DFT results

Formula & Method & Distance between the newly bonded Ta and Si atoms in the first product [Å] & BO_Mayer(Ta–Si) of the new bond in product 1 & q_Ta (Hirshfeld, product 1) [e] & r_H–O (new bond in product 2) [Å] & MBO of the newly formed H–O bond in product 2 \\
\hline
gas-phase silylation reaction Ta(CH$_{3}$O)$_{5}$ + SiH$_{4}$ → Ta(CH$_{3}$O)$_{4}$(SiH$_{3}$) + CH$_{3}$OH & ωB97X-D3(BJ) & 2.63 & 0.97 & 0.72 & 0.96 & 0.98 \\